* NbAu4, (0001) film, about 12 Å thick ({111} on the underlying cubic axes): HSEsol DOS near E_F (about ±0.2 eV) 0.377 states/eV per atom
* La3Cu2Zn7 (C2/m), (100) surface, 8.8 Å film: r2SCAN+SOC DOS near E_F (about ±0.2 eV) 0.688 states/eV per atom
* Co5Pd2 (C2/m): r2SCAN DOS near E_F (about ±0.2 eV) 0.796 states/eV per atom, DOS spin polarization near E_F -66.18 %, largest local magnetic moment (spin contribution) 2.091 μB
* Pt3Zn2, (0001) film, about 11 Å thick ({111} on the underlying cubic axes), with Ni for the outermost Pt: PBEsol DOS near E_F (about ±0.2 eV) 0.737 states/eV per atom
* Pt4Pd4Bi (I4/mmm), (100) surface, 4.2 Å film: r2SCAN+SOC DOS near E_F (about ±0.2 eV) 1.293 states/eV per atom
* ZrTaC (C2/m), (110) surface, 12.1 Å film: AM05 DOS near E_F (about ±0.2 eV) 0.737 states/eV per atom
* Y3AgZn2 (P4/mmm), (110) surface, 5.0 Å film: PBEsol DOS near E_F (about ±0.2 eV) 1.283 states/eV per atom
* TlNi3O6 (C2/m): PBEsol DOS near E_F (about ±0.2 eV) 0.708 states/eV per atom
* TiPtAu, (001) film, about 8 Å thick (on the ordered crystal's own axes): HSE06 DOS near E_F (about ±0.2 eV) 0.789 states/eV per atom
* Sr2AgAl (P21/m), (010) surface, 4.7 Å film: HSE12s DOS near E_F (about ±0.2 eV) 0.657 states/eV per atom
* La6P5S (C2/m), (010) surface, 12.6 Å film: HSE03 DOS near E_F (about ±0.2 eV) 0.246 states/eV per atom
* RhCo4Pt3 (C2/m), (010) surface, 6.6 Å film: GAM DOS near E_F (about ±0.2 eV) 1.223 states/eV per atom, DOS spin polarization near E_F -66.92 %, largest local magnetic moment (spin contribution) 2.123 μB